Within a collision-limit estimate on ωB97M-V//PBE0-D3(BJ), the gas-phase reaction MgCl(NHMe) → MgCl + NHMe (remark: not checked against measurements) is found to have a maximum possible log10 k∞ at 200 °C, k∞ in s⁻¹ of -16.5, a maximum possible log10 k∞ at 300 °C, k∞ in s⁻¹ of -10.5 and a maximum possible log10 k∞ at 400 °C, k∞ in s⁻¹ of -6.3.